First-principles data

Within HSE06 on r²SCAN geometries, the recoil ejection of Ge from the surface of bare Si0.5Ge0.5(100), with buckled dimers (p(2×2)) (kick 50° from the outward normal at a random open azimuth to the Ge atom, which has 2 Ge-Ge and 1 Ge-Si bonds to the surface and is outermost, 1.22 nm² cell at 0 K) (remark: not checked against measurements) is found to have an E_removal (neutral Ge to infinite separation, unrelaxed) of 5.56 eV.